Simulation summary

- half-Heusler MgPdSb (F-43m), Sn substituting for Sb, 5% Sn: r²SCAN density of states within about 0.4 eV of the Fermi level 0.373 states/eV per atom
- LiLuC2O6 (R-3), Hg substituting for Li, 1 in 4: r²SCAN+D4 net spin moment of the cell 1 μB, largest spin moment on one atom 0.357 μB
- Bi2SSe2 (Pnma), (001) surface, 11.2 Å film: HSE06 calculated band gap 1.83 eV
- tetragonal CuPd₆As (No. 139), (1 0 0)-oriented surface, 10.1 Å thick: HSE06 calculated band gap 0.00 eV
- trigonal Si₁₁C (No. 156), Ge on the C site, 1 in every 4 substituted: LDA density of states within about 0.4 eV of the Fermi level 0.080 states/eV per atom
- Sn₂ZnPdSr, (100) film, ~9 Å thick, indexed on the ordered crystal's axes, outermost Pd replaced by Pt: HSE12s+SOC (remark: doubtful) density of states within about 0.2 eV of the Fermi level 0.466 states/eV per atom
- SnRuLa₃, (010) film, ~7 Å thick, indexed on the ordered crystal's axes: LDA density of states within about 0.2 eV of the Fermi level 0.876 states/eV per atom
- MgSnIn4S8 (R3m), neutral S vacancy (next to 4 In), 28-atom cell: PBEsol (remark: doubtful: the average over energy may be far from the value at the Fermi level itself, and can even change the other way) density of states within about 0.4 eV of the Fermi level 0.183 states/eV per atom
- trigonal MoTa₃N₂ (No. 156), S on the N site (next to 6 Ta), 1 in every 8 substituted: r²SCAN density of states within about 0.4 eV of the Fermi level 0.541 states/eV per atom
- cubic perovskite NbBaO₃, Zn on the Nb site, 1 in every 8 substituted: PBEsol (remark: doubtful) density of states within about 0.4 eV of the Fermi level 0.280 states/eV per atom
- tetragonal silver(II) sulfate (No. 82), (1 0 0)-oriented surface, 8.8 Å thick: HSE06 calculated band gap 0.00 eV
- hexagonal TbH₃O₃, (0001)-oriented surface, 3.5 Å thick: PBEsol largest spin moment on one atom 5.820 μB
- orthorhombic In₈P₅As₂Sb (No. 38): GAM formation energy -0.05 eV per atom
- TiTaNbRu3 (P4mm), (110) surface, 4.3 Å film: vdW-DF2 density of states within about 0.2 eV of the Fermi level 0.812 states/eV per atom
- orthorhombic ZrKF₅ (No. 71), (0 0 1)-oriented surface, 9.1 Å thick: r²SCAN calculated band gap 6.70 eV
- orthorhombic Zn₂MgS₂Se (No. 44), (1 0 0)-oriented surface, 7.8 Å thick: r²SCAN+D3(BJ) surface energy 0.64 J/m²
- Ag6Cu (R-3m), (11-20) surface, 4.3 Å film: r²SCAN work function 4.33 eV
- RbSr2TaO5 (Immm): PBEsol (remark: doubtful) hole mass (harmonic mean over directions) 2.567 m_e
- CsHS (I4/m), Bi substituting for S, 1 in 8: HSE06 net spin moment of the cell 1 μB, largest spin moment on one atom 0.425 μB
- HfCu2Al (P63/mmc), neutral Al-on-Hf antisite, 32-atom cell: r²SCAN mean outward shift of the defect site's first shell of neighbours -0.074 Å, largest shift of a host atom 0.097 Å
- Cs2PbCl6 (P-3m1), (10-10) surface, 12.6 Å film: HSE06 ionization energy 7.36 eV
- tetragonal PdLaGeN (No. 129), (1 0 0)-oriented surface, 5.9 Å thick: EV93 density of states within about 0.2 eV of the Fermi level 0.470 states/eV per atom
- tetragonal Ba₃Ge₂Te₆ (No. 139): PBEsol lattice constant a 5.392 Å, lattice constant c 27.42 Å
- silver, (3 1 1)-oriented surface, 4.9 Å thick: r²SCAN work function 4.15 eV; vs expt.: Ag (Fm-3m): work function = 4.26 eV (flagged relatively uncertain, photoemission)